{"compound": "trigonal Ti5NbCN5", "space_group": "P3m1", "system": "neutral missing Ti atom (site 5 of 5), 48-atom cell, μi = μi(pure element)", "method": "GAM", "remark": "doubtful: it includes the strain energy of another functional's geometry", "defect formation enthalpy ΔHf [eV]": 2.1}